Computed values

Crystal; Symmetry; System; Functional; Remark; Result
Hg2TeS; P4/mmm; -; PBEsol; -; volume per atom 24.0 A^3/atom
La₂Ir₃InSi₄; P4̄m2; at a pressure of 1.5 GPa; PBEsol; doubtful; DOS within ~0.2 eV of EF 0.624 states/eV per atom
alpha-tetrathiafulvalene (C₆H₄S₄); -; (001) plane strained biaxially by +1.5%; r²SCAN+D3(BJ); -; longest H bond length in the first coordination shell 1.081 Å
CS₂; P4₂/mnm; at a pressure of 1.5 GPa; rVV10; -; volume per atom 22.7 A^3/atom